Computed values

At the r²SCAN+rVV10 level, the lead lanthanum oxide Pb₄La₂O₇ (#2) shows a density of 8.01 g/cm3, an energy above the convex hull of competing phases of -19 meV/atom and a crystal binding energy relative to isolated atoms of 5.38 eV per atom. At the r²SCAN+U level, the scandium vanadium oxide ScV₂O₆ (#14) shows a density of 4.35 g/cm3 and an energy above the convex hull of competing phases of 31 meV/atom. At the r2SCAN meta-GGA level, the Li-Zn-Sn compound Li₃Zn₂Sn₄ (#194) shows a density of 5.34 g/cm3, an energy above the convex hull of competing phases of -12 meV/atom, a crystal binding energy relative to isolated atoms of 2.58 eV per atom and a N(EF) of 0.20 per eV per atom. According to r2SCAN meta-GGA, the magnesium beryllium selenide MgBeSe₂ (#122) has a density of 3.73 g/cm3, an energy above the convex hull of competing phases of 43 meV/atom and a crystal binding energy relative to isolated atoms of 3.81 eV per atom. At the r2SCAN meta-GGA level, the hafnium molybdenum nitride Hf₄MoN₄ (#87) shows a density of 12.96 g/cm3, an energy above the convex hull of competing phases of 150 meV/atom, a crystal binding energy relative to isolated atoms of 7.15 eV per atom and a N(EF) of 0.14 per eV per atom. At the r2SCAN meta-GGA level, body-centered cubic arsenic shows a density of 6.62 g/cm3, an energy above the convex hull of competing phases of 619 meV/atom, a crystal binding energy relative to isolated atoms of 2.24 eV per atom and a N(EF) of 0.52 per eV per atom. In experiments on As (R-3m), the cohesive energy is 302.5 kJ/mol, or 3.135 eV per atom (enthalpy of atomisation). In experiments on As (grey, R-3m), the density is 5.73 g/cm³ (293 K). According to r²SCAN+rVV10, the magnesium hafnium nitride Mg₂HfN₂ (#164) has a density of 6.35 g/cm3, an energy above the convex hull of competing phases of 115 meV/atom, a crystal binding energy relative to isolated atoms of 5.26 eV per atom and a N(EF) of 0.18 per eV per atom. At the r2SCAN meta-GGA level, cesium fluorochromate (#9) shows a density of 3.57 g/cm3, an energy above the convex hull of competing phases of -11 meV/atom and a crystal binding energy relative to isolated atoms of 4.47 eV per atom. According to r2SCAN meta-GGA, ScHf5N5 (C2/m) has a density of 12.14 g/cm3, an energy above the convex hull of competing phases of 31 meV/atom, a crystal binding energy relative to isolated atoms of 7.30 eV per atom and a N(EF) of 0.34 per eV per atom. At the DFT (PBEsol) level, double perovskite lanthanum zinc titanate shows a density of 6.65 g/cm3 and an energy above the convex hull of competing phases of 5 meV/atom. According to r2SCAN meta-GGA, the Ba-Pb-Sn compound BaPb₆Sn₂ (#123) has a density of 8.98 g/cm3, an energy above the convex hull of competing phases of 26 meV/atom, a crystal binding energy relative to isolated atoms of 3.04 eV per atom and a N(EF) of 0.41 per eV per atom. According to r²SCAN+rVV10, the strontium aluminum arsenide Sr₃Al₂As₄ (#15) has a density of 4.27 g/cm3, an energy above the convex hull of competing phases of -42 meV/atom and a crystal binding energy relative to isolated atoms of 4.01 eV per atom. As measured, Sr3Al2As4 (C2/c) has a density of 4.259 g/cm³ (monoclinic, 200 K, from X-ray cell).